Calculated properties

crystal; space group; system; theory; remark; result
β-Ga2O3 (C2/m) with Te on 4.17% of the Ga sites (1.6×10²¹ cm⁻³); -; periodic array of neutral dopants, site beside 6 O, at the undoped r2SCAN lattice, site symmetry m, no spin-orbit coupling; TASK on r²SCAN geometries; "not checked against measurements; another form is close in energy, and other methods may prefer it"; "computed mean energy of the minority-spin Te s level in the gap (above the valence band edge) 1.46 eV; computed bottom of the minority-spin Te s level in the gap (above the valence band edge) 1.29 eV; computed top of the minority-spin Te s level in the gap (above the valence band edge) 1.54 eV; filling of the minority-spin Te s level in the gap 100 %; share on Te of the minority-spin Te s level in the gap 26 %"
the gas-phase reaction MoH2Cp2 + SiCl(OSiH3)3 → MoHCp2Cl + SiH(OSiH3)3; -; "second reactant: a molecular model of a chloride; surface modeled: silica"; transition-state theory with Eckart tunneling on ωB97M-V//ωB97X-D3(BJ); "not checked against measurements; another path may be far faster"; "log10 of the high-pressure-limit rate constant (cm³ molecule⁻¹ s⁻¹) at 100 °C -37.1; log10 of the high-pressure-limit rate constant (cm³ molecule⁻¹ s⁻¹) at 200 °C -32.8; log10 of the high-pressure-limit rate constant (cm³ molecule⁻¹ s⁻¹) at 300 °C -29.9; log10 of the high-pressure-limit rate constant (cm³ molecule⁻¹ s⁻¹) at 400 °C -27.9"
amorphous Ga-Zn-O with Ga:Zn = 5:1; -; "O atom (bonded to 2 Ga and 1 Zn; 3.08 Å from the defect) at an O vacancy holding one H (charge +1; as H on metal; the missing O was bonded to 3 Ga; nearest metals Ga at 1.7 Å, Ga at 2.3 Å, Ga at 2.5 Å, Ga at 2.9 Å and Ga at 3.3 Å)"; LAK on r²SCAN geometries; "such values missed their lab check; a learned potential made the glass"; ¹⁷O C_Q 5.82 MHz
N_O point defect close to the interface of amorphous HfO₂ on amorphous In₃GaZn₂O₈; -; 0.5 Å into the amorphous HfO2 from interface 1, at a site bonded to 2 Hf + 1 In + 1 Zn, Fermi level at the VBM of amorphous In3GaZn2O8, against N2 molecules and O2 molecules; HISS; "one site in one model; not converged with the cell's size; not checked against measurements"; E_f (q = +2) 1.38 eV
H-capped GaP(001)-2×2; -; "reaction Ga(CH3)3(g) + H* → Ga(CH3)2* + CH4(g) (exchange with a surface group; the molecule's C atom bonds to the surface group's H atom, and the rest of the molecule stays on the surface) at a surface P atom, one H on each dimer, 1.18 nm² cell"; ωB97M-V//r²SCAN+rVV10; not checked against measurements; "E_rxn (separated products vs. separated reactants) -0.93 eV; reaction energy from separated reactants to separated products, best site found -1.25 eV; E(adsorbed products) − E(separated reactants), before desorption -1.16 eV"
S-doped cubic BN (F-43m) with 1.56% of the N sites substituted (1.3×10²¹ cm⁻³); -; periodic array of neutral dopants, at the undoped r2SCAN lattice, no spin-orbit coupling; LAK on r²SCAN geometries; not checked against measurements; Fermi level position with respect to the conduction band edge (E_F − E_c) 0.442 eV
pristine Ge(100) in the p(2×2) buckled-dimer reconstruction after an uptake of 6.3 HCl nm⁻²; -; recoil ejection of Cl from the surface, kick along the outward normal to the Cl atom, which has 1 Cl-Ge bond to the surface and is outermost, 1.28 nm² cell at 0 K; r²SCAN; Bader's method divides the host's own bonds unreliably; mean Bader charge on the bonded Ge neighbors before the kick 1.20 e
hydroxylated (0001) surface of α-Al₂O₃ at a bridging OH coverage of 15.3 nm⁻²; -; "band of the O-H stretch of OH bonded to two Al (the higher in wavenumber of 2 such; 2 modes per cell) at the reacting site before the step O-H* + HfBr4 → O-HfBr3* + HBr, 1.4 nm² cell"; rev-vdW-DF2; -; ⟨d⟩ of the stretching bonds 0.968 Å
c-Si; -; copper interstitial (Cuᵢ), charge 0, spin 1/2, about Td symmetry, nucleus: Cu with 10 Si at 2.42 to 2.76 Å, part of the defect and with the most spin; HSE; probably depends on the cell's size; "net unpaired spin inside the atomic Voronoi polyhedron 0.105 electrons; PAW-sphere s spin population of the atom 0.054 electrons; l = 1 component of the spin population in the atom's PAW sphere 0.002 electrons; d-orbital spin population in the atom's PAW sphere -0.009 electrons"
decomposition of Mo(PF₃)₆* to Mo(PF₃)₅* + PF₃* on t-MoSi₂(112) with Si termination and a precoverage of 1.2 N(CH₃)₂/nm²; -; 1.65 nm² cell; harmonic transition-state theory on r²SCAN+rVV10//rev-vdW-DF2; "the same calculation in rev-vdW-DF2 missed its lab check on clean surfaces' barriers; may be too fast, as any rise to the separated fragments isn't counted"; "log10 of the forward rate coefficient in s⁻¹ at 200 °C -2.3; log10 of the forward rate coefficient in s⁻¹ at 300 °C 0.4; log10 of the forward rate coefficient in s⁻¹ at 400 °C 2.4; log10 of the reactive sticking coefficient at 300 °C, neglecting site blocking by the layer -11.4"
surface step CoCl₂* + SiH₃* → CoCl* + SiH₃Cl* on the Co/Si-terminated (110) face of CoSi₂; -; -; harmonic transition-state theory on RPBE//rev-vdW-DF2; further bonds break past the saddle; "log10(k_f/s⁻¹) at 200 °C, per site at unit coverages 2.4; log10(k_f/s⁻¹) at 300 °C, per site at unit coverages 4.3; log10(k_f/s⁻¹) at 400 °C, per site at unit coverages 5.6; log10 of the reverse rate constant in s⁻¹ at 300 °C, per site at unit coverages 2.4"
α-quartz GeO₂; P3₁21; hydrogen interstitial (Hᵢ), net spin 0 μB at charge +1 and 1 μB at charge 0; HISS; "one charge is never the lowest (negative U); from an extrapolated curve; such values missed their lab check"; "relaxation energy in charge state 0, from the equilibrium geometry of charge state +1 2.61 eV; HR factor, q = 0, starting at the q = +1 geometry 100"
amorphous In-Ga-Zn oxide (In:Ga:Zn = 1:1:4); -; "Zn atom (bonded to 4 O; 1.89 Å from the defect) at an O vacancy (charge +2; the missing O was bonded to 4 Zn; nearest metals Zn at 1.9 Å, Zn at 2.0 Å, Zn at 2.2 Å, Zn at 2.5 Å and Zn at 3.4 Å)"; LAK on r²SCAN geometries; "such values missed their lab check; a learned potential made the glass; includes a lasting rearrangement of the glass"; ⁶⁷Zn NQCC (C_Q) -20.4 MHz
Mn/Au(100), single adatom at a close-packed step; -; -; transition-state theory on RPBE with r²SCAN+rVV10's prefactor; "the same calculation in r2SCAN+rVV10 missed its lab check on barriers; the prefactor is assumed, and may be tenfold off; only a scale, as the barrier is under 3 kT"; "exchange-mediated step-descent rate per path, 250 °C 3.6e+11 s⁻¹; exchange-mediated step-descent rate per path, 400 °C 6.3e+11 s⁻¹"
NiO(100) at zero adsorbate coverage; -; etch step NF3(g) → F (on 1 Ni) + NF2 (on 1 Ni) (NF3 breaking its N-F bond), 1.38 nm² cell; transition-state theory on RPBE//r²SCAN+rVV10; "not checked against measurements; a spin crossing wasn't calculated; no Hubbard U"; "lg(r/s⁻¹) per free surface site at 25 °C, starting from the gas at a pressure of 1 Torr -5.9; lg(r/s⁻¹) per free surface site at 250 °C, starting from the gas at a pressure of 1 Torr -2.5; lg(r/s⁻¹) per free surface site at 600 °C, starting from the gas at a pressure of 1 Torr -0.5"
m-O₂Zr; -; titanium-lanthanum pair (Ti_Zr–La_Zr), charge -2, spin 1/2, about C1 symmetry, nucleus: Zr with 7 O at 2.06 to 2.23 Å, 3.27 Å from the atom with the most spin; HSE; "hardly checked against measurements for such a metal; the isotropic part is numerically unsure by about 3 MHz; the isotropic part lacks core polarization"; "⁹¹Zr principal hyperfine coupling constant of smallest magnitude -2.51 MHz; intermediate-magnitude principal value of the ⁹¹Zr hyperfine tensor -2.78 MHz; A(⁹¹Zr) principal value (largest in magnitude) -3.63 MHz"
amorphous multicomponent oxide with In, Ga and Zn cations in a mole ratio of 3:2:1; -; In atom (bonded to 6 O at 2.07 to 2.50 Å), defect-free, quenched sample 6; LAK on r²SCAN geometries; "such values missed their lab check, which had only other elements; a learned potential made the glass"; indium-115 quadrupolar coupling C_Q -254 MHz
reaction Ru(dmpd)2* + O* → Ru(CH3C(CH)CHC(CH2)CH3)(dmpd)* + OH* on Ru(10-15) precovered with 5.9 O per nm²; -; 1.69 nm² cell, dmpd: 2,4-dimethylpentadienyl; rev-vdW-DF2; "the layer rearranges into a higher form than its reference, and a lower one may exist; the search may have missed a lower arrangement of the layer"; "C–H distance in the transition state, breaking bond 1.39 Å; H···O distance in the TS geometry (bond making) 1.30 Å; magnitude of the imaginary frequency at the transition state in the rigid-slab approximation 1377 cm⁻¹; net Bader charge of the adsorbate at the transition state -0.99 e; ZPE correction to the forward barrier -0.14 eV"
amorphous multicomponent oxide with In, Ga and Zn cations in a mole ratio of 1:1:2; -; O atom (neighbours Ga at 1.82 Å (which has 4 O), Zn at 1.95 Å (4 O), In at 2.11 Å (5 O)), defect-free, quenched sample 5, 1 eV broadening, energy scale calibrated to ZnO's measured peak; r²SCAN with half a core hole; "not checked against measurements; a learned potential made the glass"; "cross section at the 1st of 2 maxima in the O K-edge NEXAFS spectrum 1.06 Mb; O K-edge XAS peak cross-section (peak 2 of 2) 0.45 Mb"
Bi at an Ti site in a-TiN; -; mean over sites; r²SCAN; "not checked against measurements; a learned potential made the glass; some hops differ from the host atom's; only 1 site gave a value; sites were chosen for an easy hop of the host's atom"; "impurity–vacancy binding energy with a neighboring V_Ti (positive values mean attraction) 0.88 eV; ΔE_a vs Ti self-diffusion, vacancy hop (barrier difference − binding) -1.84 eV"
clean (110) face of InSb; -; neutral Zn atom on In's site, 1.80 nm² cell; r²SCAN+rVV10; -; "Bader partial charge on zinc in the outermost atomic layer 0.30 e; Bader atomic charge of Zn in layer 2 0.32 e; net Bader charge on the Zn atom in the third atomic layer 0.34 e; Zn Bader charge (4th atomic layer) 0.36 e; Bader atomic charge of Zn in layer 6 0.36 e"
SiO₂(101) (α-cristobalite, 4.9 single silanols/nm²); -; band of the antisymmetric Hf-O stretch of OH bonded to Hf (one mode per cell) at the reacting site before the step Hf-O-H* + Hf(NMe2)4 → Hf-O-Hf(NMe2)3* + HNMe2 (earlier: HfCl4 binds at O-H and loses Cl as HCl, then H2O replaces the grafted group's Cl with OH, releasing HCl (three times)), 1.6 nm² cell; GGA-PBEsol; "such values missed their lab check in r2SCAN+rVV10; less sure, as it couples to atoms that were held"; vibrational frequency in the harmonic approximation 530 cm⁻¹
amorphous In-Ga-Zn oxide (In:Ga:Zn = 2:3:1); -; "In atom (bonded to 6 O; 3.89 Å from the defect) at an O vacancy with one H 2.9 Å away (charge -1; as H on metal; the missing O was bonded to 1 In and 2 Ga; the metals nearest to the vacant site are Ga at 1.4 Å, Ga at 1.6 Å, In at 2.2 Å, Ga at 2.8 Å and Ga at 3.5 Å)"; HSE06 on r²SCAN geometries; "such values missed their lab check, which had only other elements; a learned potential made the glass; metals trap two of the electrons, and in HSE06 such forms are almost never as stable as charge +1; the sign means little, as η is near 1"; indium-115 quadrupolar coupling C_Q 179 MHz
β-Si₃N₄(0001) covered with NH₂ (6.0 nm⁻²) and NH (6.0 nm⁻²); -; band of the symmetric C-H stretch of CH3 bonded to C (one mode per cell) at the reacting site after the step N-H* + Si(nPr)(OMe)3 → N-Si(nPr)(OMe)2* + MeOH, 1.5 nm² cell; rev-vdW-DF2; "such values missed their lab check in r2SCAN+rVV10; the product may have lower forms"; vibrational frequency in the harmonic approximation 2922 cm⁻¹
a-HfO₂/a-In₂O₃ interface with a nearby oxygen vacancy; -; 5.0 Å into the amorphous In2O3 from interface 1, at a site bonded to 4 In, Fermi level at the VBM of amorphous In2O3, against O2 molecules; r²SCAN; "one site in one model; the defect moves or rebonds away from this site; not converged with the cell's size; a lower structure may be missing; not checked against measurements"; E_f (q = +2) -1.32 eV
rutile TiO2; P42/mnm; W on Ti's site, charge 0, spin 1, about Cs symmetry, nucleus: Ti with 6 O at 1.88 to 2.01 Å, 2.89 Å from the atom with the most spin; HSE; "hardly checked against measurements for such a metal; much of the isotropic part may be the PAW potential's error; the orbital term is left out, and may be large"; "principal titanium-47 hyperfine parameter closest to zero 0.30 MHz; intermediate-magnitude principal value of the ⁴⁷Ti hyperfine tensor -0.71 MHz; ⁴⁷Ti principal hyperfine coupling constant (largest in magnitude) 0.88 MHz; a_iso^core(⁴⁷Ti) 1.87 MHz"
wurtzite InN; P6₃mc; boron atom occupying an indium lattice site (B_In), charge +1, 1 unpaired electron, B relaxed off the site, no free-carrier scattering, 1e20 defects/cm³, averaged over directions; PBEsol (partly with r²SCAN force constants) + T-matrix and Boltzmann transport; "the same calculation in r2SCAN missed its lab check on dopants that give free carriers; the defect's scattering is probably a little low; leaves out scattering by the defect's spin or reorientation; from a small supercell, whose images affect the defect strongly; the host's gap nearly or wholly closes in this functional; sensitive to a small gap between the defect's levels"; lattice thermal conductivity at room temperature with defect scattering from force-constant changes only 42.3 W/(m·K)
RhSi; Pnma; bromine diffusing interstitially, at rest Br takes a site of Si and pushes that atom out; r²SCAN; "not checked against measurements; the lowest interstitial has a host atom off its site, which may take a high barrier to reach; the small cell strains the interstitial, raising its energy; the small cell strains the saddle, raising its energy; a lower path may have been missed"; "[010] migration barrier ΔE_mig without zero-point vibrational energy (ZPVE) 2.16 eV; migration energy E_m along [010] including zero-point energy 2.16 eV"
amorphous In-Ga-Zn oxide (In:Ga:Zn = 2:1:3); -; defect-free; r²SCAN with semicore states; "such values missed their lab check, which had only other elements; a learned potential made the glass"; "¹¹⁵In NMR quadrupolar coupling C_Q (mean absolute value, averaged over 7 melt-quench models) 219 MHz; site-averaged absolute QCC (C_Q) of In-115, minimum among 7 quenched structures 198 MHz; average magnitude of the ¹¹⁵In quadrupole coupling constant C_Q, highest of 7 melt-quenched structures 244 MHz; 1σ configurational spread of the mean ¹¹⁵In quadrupole coupling magnitude C_Q among 7 quenched configurations 15 MHz"
F GB diffusion in fcc Al (along the Σ3(111)[11̄0] STGB); -; -; GGA-PBEsol; the same calculation in r2SCAN missed its lab check; ΔE for moving the solute from its most stable bulk Al site to the segregation site (negative = downhill) -0.06 eV
Si₃H₈* dissociation to SiH₃SiH₂SiH₂* + H* over Si-precovered, Si-terminated Mo₃Si(110) (8.9 adatoms/nm²); -; 1.35 nm² cell; harmonic transition-state theory on rev-vdW-DF2; this method missed its lab check on clean surfaces' barriers; "log10 of the forward rate coefficient in s⁻¹ at 200 °C 7.2; log10 of the forward rate coefficient in s⁻¹ at 300 °C 7.8; log10 of the forward rate coefficient in s⁻¹ at 400 °C 8.3; log10 of the reverse rate constant in s⁻¹ at 300 °C, per site at unit coverages 1.6; log10 of the reactive sticking coefficient at 300 °C -3.6"
lone cobalt adatom on a pseudomorphic Cu monolayer film on Ir(111); -; -; transition-state theory on RPBE with r²SCAN+rVV10's prefactor; "not checked against measurements; the search for paths was incomplete; the added element's arrangement is assumed"; jump rate per path along the easiest diffusion direction at 25 °C 9.1e+10 s⁻¹